First-principles data

Sr2W2N5 in #12, gap: HSE06, wavelength: 365, period: 100, width: 30, height: 150 / Meep, on r2SCAN / WGP ER (λ = 365 nm) 9.6 dB / 365 nm transmittance as a wire-grid polarizer 79 %
La2ZnO4 in #62 / r2SCANh / calculated Eg^dir 4.13 eV / bandgap calculated with spin–orbit coupling (SOC) 4.09 eV / volumetric mass density 5.62 g/cm3 / E_hull (compound itself excluded from the hull) 40 meV atom⁻¹
Ba3Sn2 in #127 / r²SCAN (remark: the magnetic order is undecided) / largest site-resolved magnetic moment 0.08 Bohr magnetons / Js 0.02 T / absolute value of the spin polarization at EF 31 %
Dy2Hg3 in #11, (10-3)-oriented surface / r²SCAN / work function 3.83 eV
NiCu2Zn in P4/mmm / r²SCAN / ρ(300 K) for 8 nm × 8 nm wire from r2SCAN 16.0 uOhm cm
Na2PdSe2 in #36 / r2SCAN+rVV10 / largest eigenvalue of κ_lat (r2SCAN, phonon BTE, T = 300 K) 3.79 W m-1 K-1
Cu2BeSiS4 in #121, (112)-oriented surface / r²SCAN / surface formation energy 0.63 J m⁻²
Gd5S7 in #12, (101)-oriented surface / r2SCAN+rVV10 / surface formation energy 0.83 J m⁻²
SrNb2O6 in #62, (201)-oriented surface / r²SCAN / surface formation energy 0.81 J m⁻²
CaO2 in I4/mmm / HSE / calculated Eg^dir 5.05 eV / volumetric mass density 3.26 g/cm3 / E_hull (compound itself excluded from the hull) 110 meV atom⁻¹; vs lab value: density = 3.23 g/cm³
Au2Cd3 in #139 / r²SCAN / root mean square Fermi velocity 13.52 10⁵ m/s / Drude plasma frequency for E ∥ a 8.51 eV / ħω_p,b 8.51 eV / ωp,c 7.53 eV
KAu5 in #191, element: Au / r²SCAN / ¹⁹⁷Au Mössbauer quadrupole splitting ΔEQ 3.12 mm/s
cubic ZnTe / r²SCAN / incompressibility 50 GPa; vs lab value: bulk modulus = 50 GPa
MgSnAsP in #24 / r²SCAN / shear modulus 27 GPa / E 71 GPa
NaScSnO4 in Pmc21 / HSEsol / calculated band gap 4.62 eV
beta′-MoO3 / Meep, on r2SCAN with the gap of HSE06 / efficiency of one zone of a flat lens at a wavelength of 633 nm 57.2 %
NOBr in #62 / optB86b-vdW / ΔHf -0.01 eV atom⁻¹
SbAs3Te6 in P21/m / an independent-particle absorption spectrum (r2SCAN+rVV10, shifted to G0W0's gap) (remark: by direct transitions alone, 0.15 eV above the indirect gap) / optical absorption edge taken at α = 1 μm⁻¹ 0.80 eV
MnFeGa2 in I4/mmm / r2SCAN, with independent particles / imaginary refractive index k of the film at 365 nm 2.95 / index of refraction of the film at 365 nm 3.19
Cu2MgSiS4 in I-42m / an optimally tuned hybrid with spin-orbit coupling / calculated band gap 3.35 eV; vs lab value: Cu2MgSiS4 (orthorhombic, Pmn21): band gap = 3.2 eV
La2C3 in I-43d / r²SCAN / total magnetic moment per atom 0.00 μB per atom
CaMg2As2 in #164, (10-11)-oriented surface / r2SCAN+rVV10 / IP 4.00 eV
InGeTe in #166 / HSEsol / total magnetic moment per atom 0.00 μB per atom
HfNb2Mo in #216 / Meep, on r2SCAN / contrast of the reticle's dense line/space pattern 90.8 % / mask ΔBF between two pitches 13.6 nm